Calculated properties

Q: What does DD-PBE0 on HSE06 geometries give for substitutional titanium on the hafnium site (TiHf) in monoclinic HfO$_2$ (charge -2, spin 1, about C1 symmetry, nucleus: Hf with 7 O at 2.04 to 2.28 Å, 3.38 Å from the atom with the most spin) (remark: hardly checked against measurements for such a metal; the isotropic part lacks core polarization)?
A: The isotropic ¹⁷⁷Hf hyperfine coupling a is 2.67 MHz and the axial ¹⁷⁷Hf hyperfine coupling b (A∥ = a + 2b) is -0.08 MHz.

Task: estimate the CCSD(T)//ωB97X-D3(BJ) result for the dissociative attachment of a free electron to FeH(CO)$_2$ (gas phase, products Fe(CO)$_2$⁻ and H) (remark: not checked against measurements; a ground state's spin is unsure).
Answer: thermochemical threshold energy at 0 K 1.38 eV